Cu (space group Fm-3m), substitutional Ta on the Cu site at the maximum of the generalized stacking fault energy (GSFE) curve for 1/2[1-10] slip on the (110) plane / PBEsol on r2SCAN geometries (remark: not checked against measurements; the reference site may not be converged) / segregation energy (on the site nearest the fault plane, negative if bound): 0.012 eV / segregation energy (on the lowest site near the fault, negative if bound): -0.172 eV
SiC (space group F-43m), Si_C at the ESF on the (111) plane, defect charge of 0 / HSE06 on r2SCAN geometries (remark: not checked against measurements) / segregation energy (on the site nearest the fault plane, negative if bound): -0.027 eV